DFT results

We ran PBEsol on HSE06 geometries on substitutional N on the O site (NO) in α-quartz GeO$_{2}$ (charge +1, spin 1, about C1 symmetry, nucleus: O with 2 Ge at 1.72 to 1.77 Å, 2.79 Å from the atom with the most spin) (remark: a lower, rearranged state exists) and found that its ¹⁷O A$_{iso}$ is -1.71 MHz, its anisotropic ¹⁷O hyperfine coupling constant b (A∥ = a + 2b) is -6.08 MHz, its ¹⁷O C$_{Q}$ is -7.03 MHz and its local spin population from Voronoi analysis is 0.073 electrons.